Computed values

crystal  symmetry  theory  minimum vertical band gap from one-shot GW with spin-orbit coupling [eV]  calculated minimum direct gap minus fundamental gap from G0W0 with spin-orbit coupling [eV]
silicon(II) sulfide  Cmc21  G0W0@r²SCAN  1.26  0.10